Calculated properties

formula & symmetry & case & theory & remark & resonant frequency of phonon–defect scattering [THz] \\
\hline
3C-SiC & F-43m & Cd on C's site, charge +1, 3 unpaired electrons & r²SCAN + T-matrix & not checked against measurements; the defect's scattering is probably a little low; a weak resonance can come from the cell's size; leaves out scattering by the defect's spin or reorientation & 2.8 \\